Simulation summary

r²SCAN run on rhombohedral Zn₄Pb₃S₃Te₄ (R3m, No. 160) finished: average volume per atom = 31 Å³ per atom